Calculated properties

At the DFT-r2SCAN level, the point defect Al$_\text{i}$ in diamond (carbon) (+2 charge state with 1 unpaired e⁻) shows an interatomic distance r between Al and its 4th–5th closest C atoms of 1.79 Å, an Al–C stretching force constant for the 4th to 5th nearest C atoms of 22.5 eV/Å², an interatomic distance r between Al and its 6th–7th closest C atoms of 1.92 Å, an Al–C stretching force constant for the 6th to 7th nearest C atoms of 13.0 eV/Å², an interatomic distance r between Al and its 8th–9th closest C atoms of 1.94 Å and an Al–C stretching force constant for the 8th to 9th nearest C atoms of 11.7 eV/Å².